DFT results

At the r2SCAN meta-GGA level, a (111) slab of Li2PtCu (Fm-3m, #225) shows a surface energy of 1.1 J/m². According to r2SCAN meta-GGA, a (10-11) slab of MnGe (manganese monogermanide) (P63/mmc, #194) has a surface energy of 1.3 J/m². According to r2SCAN+U, the (100) surface of Mn2MoF7 (C2) has a surface energy of 0.5 J/m². At the r2SCAN meta-GGA level, a (211) slab of Cs2CaTe2 (Ibam, #72) shows a surface energy of 0.2 J/m².